Computed values

Compound & System & Functional & Remark & Result \\
\hline
amorphous SiO$_{2}$ with 4.1 OH/nm² & band of the Si-O stretch of OH bonded to Si (one mode per cell) at the reacting site after the step O-H* + SiPh(OMe)3 → O-SiPh(OMe)2* + MeOH, 1.5 nm² supercell & PBEsol & such values missed their lab check in r2SCAN+rVV10; one small patch, and a learned potential made the glass; the product may have lower forms & harmonic wavenumber 951 cm-1 \\
gallium nitride GaN & F-B pair (F$_{i}$–B$_{Ga}$), charge 0, C1 but nearly Cs symmetry, local vibrational mode: the highest of 7, shared by the defect's B and F & HSE06 at r²SCAN's lattice & - & harmonic wavenumber 1123 cm-1 \\
bare Mo(110) & band of the antisymmetric Mo-N stretch of N bonded to two C and two Mo (mixed with the skeletal bend at N bonded to two C and two Mo; one mode per cell) at the reacting site before the step NMe2* → MeN=CH2* + H* (earlier: NMe2 is adsorbed alone), 1.1 nm² cell & r²SCAN+rVV10 & such values missed their lab check in r2SCAN+rVV10 & harmonic wavenumber 397 cm-1; harmonic freq. (deuterated, H → D) 359 cm-1 \\
otherwise clean Si(111)-2×2 with adatoms & loss peak (mostly the Si-H stretch of SiH bonded to four Si) in the infrared difference spectrum (after less before, reacting groups only, field normal to the surface, 20 cm-1 line width) of the step H* + H* → H2(g) (at an adatom and the nearest rest atom (Si-H and Ge-H)), 1.5 nm² supercell & r²SCAN+rVV10 & the product may have lower forms & harmonic wavenumber 2121 cm-1 \\
(0001) surface of β-Si$_{3}$N$_{4}$ bearing 6.0 NH$_{2}$ and 6.0 NH per square nanometer & band of the antisymmetric C-H stretch of CH2 bonded to C and N (mixed with the C-H stretch of CH3 bonded to N; 2 modes per cell) at the reacting site after the step N-Hf(NH2)(NEtMe)2* + NH3 → N-Hf(NH2)2(NEtMe)* + HNEtMe (earlier: Hf(NEtMe)4 binds at N-H and loses NEtMe as HNEtMe, then NH3 replaces the grafted group's NEtMe with NH2, releasing HNEtMe), 1.5 nm² supercell & PBEsol & such values missed their lab check in r2SCAN+rVV10; the product may have lower forms & intensity-weighted mean harmonic frequency 2822 cm-1 \\
hexagonal La$_{2}$O$_{3}$ & vacancy-N pair (VLa–NO), charge +1, at a 4-fold site of O, C1 symmetry, local vibrational mode: the highest of 3 & r2SCAN & its lab check passed, but had no case like this & harmonic wavenumber 1058 cm-1; localised-mode wavenumber in the harmonic approximation for ¹⁵N rather than ¹⁴N on the defect's N site 1038 cm-1 \\
CuAu-I ordered In$_{0.5}$Ga$_{0.5}$As & substitutional Si on the In site (SiIn), In and Ga in alternate (001) planes (the real alloy is mostly random), charge +1, D2d symmetry, local vibrational mode: the 2nd highest of 2, 2-fold degenerate & RPBE at r²SCAN's lattice & - & harmonic wavenumber for a supercell of 64 lattice sites with single-k-point sampling 356 cm-1 \\